Computed values

triclinic Cu4Ge2Se5S [P1] / TM (remark: doubtful: it includes the strain energy of another functional's geometry) / ΔE_mix vs. Cc Cu2GeSe3 and Cc Cu2GeS3: 10.05 meV/atom